Simulation summary

We ran DFT-HSE06 on InSnSb (P3m1, No. 156) (+1.5% uniaxial strain along [0001]) (remark: without LO-TO splitting) and found that its maximum zone-center phonon frequency (no LO-TO splitting) is 127 cm^-1. When WIr (P4/nmm) is calculated with DFT-HSE06, the calculated band gap is 0.00 eV. When CsRbLi4As2 (Pmm2, No. 25) is calculated with DFT-PBEsol (remark: doubtful), the static ε_r is 12.5. When CaLaPTe (R3m) is calculated with DFT-r2SCAN, the elastic stiffness constant C13 is 34.65 GPa, the elastic stiffness constant C33 is 86.27 GPa, the elastic stiffness constant C44 is 38.61 GPa, the ν_H is 0.240, the aggregate compressional wave velocity V_P is 4.608 km s⁻¹ and the transverse sound velocity v_t of the polycrystalline aggregate is 2.693 km s⁻¹.